DFT results

Task: estimate the AM05 result for cubic Zn4SO3 [P-43m].
Answer: calculated maximum gap around the Fermi energy 0.414 eV and calculated HOMO-LUMO gap 0.414 eV